DFT results

formula; system; theory; remark; result
amorphous InGaZnO4 (cooled at 270 K/ps); "In atom (with a share of the trapped electrons; neighbours O at 2.16, 2.19 and 2.19 Å; nearest metal In at 2.85 Å; 2.6 Å from the defect) at interstitial H (charge -1; as a hydroxyl; nearest metals Ga at 2.2 Å, In at 2.6 Å, In at 2.6 Å, Zn at 2.9 Å and In at 3.4 Å)"; HSE06 ΔSCF on r²SCAN geometries; "not checked against measurements; a learned potential made the glass; it may ionize in a larger cell; metals trap two of the electrons, and in HSE06 such forms are almost never as stable as charge +1; without the cell's charged background, about 0.2 eV higher per unit of positive charge"; core-level In 3d binding-energy shift (relative to its element's mean in the defect-free film) 0.06 eV
amorphous oxide with a metal composition of In:Ga:Zn = 3:1:2; "In atom (neighbours O at 2.07, 2.08, 2.13, 2.20, 2.30 and 2.57 Å; nearest metal Ga at 3.34 Å; 2.49 Å from the defect) at interstitial H (charge +1; as a hydroxyl; nearest metals Zn at 2.4 Å, In at 2.5 Å, In at 2.7 Å, Ga at 3.0 Å and In at 3.0 Å)"; r²SCAN ΔSCF; "not checked against measurements; a learned potential made the glass; without the cell's charged background, about 0.2 eV higher per unit of positive charge"; core-level In 3d binding-energy shift (relative to its element's mean in the defect-free film) -0.04 eV
non-crystalline In₂O₃; "In atom (neighbours O at 2.12, 2.13, 2.14, 2.15 and 2.25 Å; nearest metal In at 3.23 Å; 2.0 Å from the defect) at an O vacancy (charge +2; the missing O was bonded to 4 In; nearest metals In at 2.0 Å, In at 2.4 Å, In at 2.5 Å, In at 2.7 Å and In at 3.2 Å)"; r²SCAN ΔSCF; "not checked against measurements; a learned potential made the glass; includes a lasting rearrangement of the glass; without the cell's charged background, about 0.2 eV higher per unit of positive charge"; core-level In 3d binding-energy shift (relative to its element's mean in the defect-free film) 0.53 eV
amorphous ternary oxide containing indium and gallium in a mole ratio of 1 to 1; "In atom (with a share of the trapped electrons; neighbours O at 2.08, 2.14, 2.19 and 2.21 Å; nearest metal In at 2.93 Å; 2.53 Å from the defect) at interstitial H (charge -1; as a hydroxyl; nearest metals Ga at 2.3 Å, In at 2.5 Å, In at 2.7 Å, In at 2.7 Å and In at 2.9 Å)"; HSE06 ΔSCF on r²SCAN geometries; "not checked against measurements; a learned potential made the glass; metals trap two of the electrons, and in HSE06 such forms are almost never as stable as charge +1; without the cell's charged background, about 0.2 eV higher per unit of positive charge"; core-level In 3d binding-energy shift (relative to its element's mean in the defect-free film) -0.50 eV
amorphous oxide with a metal composition of In:Ga:Zn = 2:1:1; "In atom (with a share of the trapped electrons; neighbours O at 2.17 and 2.23 Å; nearest metal Ga at 3.01 Å; 3.64 Å from the defect) at an O vacancy holding one H (charge -1; as H on metal; the missing O was bonded to 1 In and 2 Ga; nearest metals Ga at 1.8 Å, In at 2.1 Å, Ga at 2.7 Å, In at 3.2 Å and Zn at 3.3 Å)"; LAK ΔSCF on r²SCAN geometries; "not checked against measurements; a learned potential made the glass; it may ionize in a larger cell; metals trap two of the electrons, and in HSE06 such forms are almost never as stable as charge +1; includes a lasting rearrangement of the glass; without the cell's charged background, about 0.2 eV higher per unit of positive charge"; core-level In 3d binding-energy shift (relative to its element's mean in the defect-free film) -0.81 eV
amorphous oxide with a metal composition of In:Ga:Zn = 10:1:1; "In atom (with a share of the trapped electrons; neighbours O at 2.11, 2.14, 2.24, 2.29 and 2.31 Å; nearest metal In at 2.88 Å; 1.91 Å from the defect) at an O vacancy (charge 0; the missing O was bonded to 3 In; nearest metals In at 1.3 Å, In at 1.9 Å, In at 2.5 Å, In at 3.6 Å and In at 3.6 Å)"; r²SCAN ΔSCF; "not checked against measurements; a learned potential made the glass; includes a lasting rearrangement of the glass"; core-level In 3d binding-energy shift (relative to its element's mean in the defect-free film) -0.37 eV
amorphous oxide with a metal composition of In:Ga:Zn = 3:1:1; "In atom (with a share of the trapped electrons; neighbours O at 2.08, 2.16 and 2.18 Å; nearest metal Ga at 2.69 Å; 3.93 Å from the defect) at interstitial H (charge -1; as a hydroxyl; nearest metals In at 2.4 Å, In at 2.5 Å, In at 2.9 Å, Ga at 2.9 Å and Ga at 3.3 Å)"; r²SCAN ΔSCF; "not checked against measurements; a learned potential made the glass; metals trap two of the electrons, and in HSE06 such forms are almost never as stable as charge +1; without the cell's charged background, about 0.2 eV higher per unit of positive charge"; core-level In 3d binding-energy shift (relative to its element's mean in the defect-free film) -0.50 eV
amorphous oxide with a metal composition of In:Ga:Zn = 4:1:1; "In atom (neighbours O at 2.13, 2.15, 2.17 and 2.24 Å; H at 1.77 Å; nearest metal In at 3.08 Å; 1.77 Å from the defect) at interstitial H (charge -1; as H on metal; nearest metals In at 1.8 Å, In at 2.5 Å, In at 2.9 Å, Zn at 3.3 Å and Zn at 3.5 Å)"; r²SCAN ΔSCF; "not checked against measurements; a learned potential made the glass; usually not the lowest form at this charge; includes a lasting rearrangement of the glass; without the cell's charged background, about 0.2 eV higher per unit of positive charge"; core-level In 3d binding-energy shift (relative to its element's mean in the defect-free film) -0.20 eV
amorphous oxide with a metal composition of In:Ga:Zn = 5:1:6; "In atom (with a share of the trapped electrons; neighbours O at 2.10, 2.23, 2.31 and 2.47 Å; nearest metal Zn at 2.65 Å; 2.6 Å from the defect) at interstitial H (charge -1; as a hydroxyl; nearest metals Zn at 2.5 Å, In at 2.6 Å, In at 2.6 Å, Ga at 2.7 Å and Zn at 2.9 Å)"; LAK ΔSCF on r²SCAN geometries; "not checked against measurements; a learned potential made the glass; it may ionize in a larger cell; metals trap two of the electrons, and in HSE06 such forms are almost never as stable as charge +1; without the cell's charged background, about 0.2 eV higher per unit of positive charge"; core-level In 3d binding-energy shift (relative to its element's mean in the defect-free film) -0.59 eV
amorphous In-Zn oxide (In:Zn = 5:1); "In atom (with a share of the trapped electrons; neighbours O at 2.12, 2.15, 2.22 and 2.23 Å; nearest metal In at 3.11 Å; 2.85 Å from the defect) at interstitial H (charge -1; as a hydroxyl; nearest metals In at 2.6 Å, In at 2.7 Å, In at 2.8 Å, In at 2.9 Å and In at 2.9 Å)"; LAK ΔSCF on r²SCAN geometries; "not checked against measurements; a learned potential made the glass; it may ionize in a larger cell; metals trap two of the electrons, and in HSE06 such forms are almost never as stable as charge +1; includes a lasting rearrangement of the glass; without the cell's charged background, about 0.2 eV higher per unit of positive charge"; core-level In 3d binding-energy shift (relative to its element's mean in the defect-free film) -0.70 eV
Al₂O₃/In₀.₅Ga₀.₅As(110); "In atom (bonded to 4 As at 2.61 to 2.62 Å; 7.1 Å into the In0.5Ga0.5As from the interface) in a stack"; HSE06 ΔSCF; "atoms' shifts narrowly missed their lab check; one small model of the interface; the alloy is an ordered stand-in"; core-level In 3d binding-energy shift (relative to the mean line inside the In0.5Ga0.5As) 0.03 eV
amorphous oxide with a metal composition of In:Ga:Zn = 2:2:1; "In atom (with a share of the trapped electrons; neighbours O at 2.15, 2.17, 2.19 and 2.30 Å; nearest metal In at 2.91 Å; 2.95 Å from the defect) at interstitial H (charge -1; as a hydroxyl; nearest metals Zn at 2.5 Å, Ga at 2.5 Å, In at 2.8 Å, Zn at 2.8 Å and In at 3.0 Å)"; HSE06 ΔSCF on r²SCAN geometries; "not checked against measurements; a learned potential made the glass; metals trap two of the electrons, and in HSE06 such forms are almost never as stable as charge +1; without the cell's charged background, about 0.2 eV higher per unit of positive charge"; core-level In 3d binding-energy shift (relative to its element's mean in the defect-free film) -0.19 eV
amorphous oxide with a metal composition of In:Ga:Zn = 5:1:3; metal with a share of the trapped electrons at an O vacancy (charge 0); LAK ΔSCF on r²SCAN geometries; "not checked against measurements; a learned potential made the glass; some sites may ionize in a larger cell; some sites aren't minima in HSE06"; core-level In 3d binding-energy shift (relative to its element's mean in the defect-free film, mean over the 6 sites where it's bonded to 5 O) -0.41 eV
amorphous In-Ga-Zn oxide (In:Ga:Zn = 3:2:1); metal atom (of those within 4 Å) whose 1s level changes most at interstitial H (charge +1); r²SCAN ΔSCF; "not checked against measurements; a learned potential made the glass; without the cell's charged background, about 0.2 eV higher per unit of positive charge; some sites include a lasting rearrangement of the glass"; "core-level In 3d binding-energy shift (relative to its element's mean in the defect-free film, mean over 4 sites where that is In) 0.29 eV; core-level In 3d binding-energy shift (relative to its element's mean in the defect-free film, lowest of 4 sites where that is In) 0.05 eV; core-level In 3d binding-energy shift (relative to its element's mean in the defect-free film, highest of 4 sites where that is In) 0.67 eV"